| Formula | Symmetry | Functional | Remark | Intrinsic carrier conc. (T = 300 K) [cm^-3] | Intrinsic carrier conc. (T = 600 K) [cm^-3] | Intrinsic carrier conc. (T = 900 K) [cm^-3] |
|---|---|---|---|---|---|---|
| Ag2CdSnSeS3 | Cm | r2SCAN + SOC | The undoped crystal's own electrons and holes change the coefficient by 10 μV/K or more up to 10¹⁸ per cm³ at 600 K and up to 10¹⁹ at 900 K, and the second set's often at heavier doping and lower temperature too. Those values, of which some even have their sign reversed, hang on the gap, and on giving electrons and holes the same relaxation time. r2SCAN usually makes a gap too narrow. HSE06 gives these bands a gap of 1.14 eV | 2.7e+14 | 1.5e+17 | 1.7e+18 |